Q: What does r2SCAN give for Nb3GaB4 (Pmmm, No. 47)?
A: The ΔEf is -0.6 eV/atom.

Task: estimate the HSE06 result for LuCuSeS (P3m1, No. 156).
Answer: calculated direct band gap 2.77 eV